Simulation summary

Task: estimate the HSE06 hybrid DFT result for an added N atom (bonded to 1 O at 1.33 Å, 1 Ga at 1.93 Å and 1 In at 2.19 Å; 2.6 Å into the amorphous InGaZnO4 from the interface) at an O vacancy with added N (charge +2; spin moment 1 μB; 2.6 Å into the amorphous InGaZnO4 from the interface) in a stack of a-Al<sub>2</sub>O<sub>3</sub> on a-InGaZnO<sub>4</sub> (remark: one small model of the interface; includes a wider rearrangement of the stack; atoms move off their sites).
Answer: ground-state intrinsic atomic orbital charge q<sub>IAO</sub> of N -0.26 e

Q: What does HSE06 hybrid DFT give for an N atom (bonded to 3 Si at 1.67 to 1.78 Å; 2.8 Å from the defect's centre; 6.5 Å into the amorphous Si3N4 from the interface) at an N vacancy (charge +1; 4.6 Å into the amorphous Si3N4 from the interface) in a stack of SiO2 on Si3N4 (remark: one small model of the interface)?
A: The ground-state intrinsic atomic orbital charge q<sub>IAO</sub> of N is -1.19 e.

Q: What does HSE06 hybrid DFT give for an N atom (bonded to 3 Si at 1.71 to 1.83 Å; 3.4 Å from the defect's centre; 0.4 Å into the amorphous SiO2 from the interface) at a Si dangling bond (backed by three Si) (charge -1; 1.0 Å into the Si from the interface) in a stack of nitrided SiO2 on Si(001) (remark: one small model of the interface)?
A: The ground-state intrinsic atomic orbital charge q<sub>IAO</sub> of N is -1.10 e.

Q: What does HSE06 hybrid DFT give for an N atom (bonded to 3 Si at 1.73 to 1.88 Å; 1.9 Å from the defect's centre; 0.9 Å into the 4H-SiC from the interface) at a Si dangling bond (backed by two C and one N) (charge -1; 0.4 Å into the 4H-SiC from the interface) in a stack of 4H-SiC(11-20) surface covered with nitrided SiO<sub>2</sub> (remark: one small model of the interface)?
A: The ground-state intrinsic atomic orbital charge q<sub>IAO</sub> of N is -1.05 e.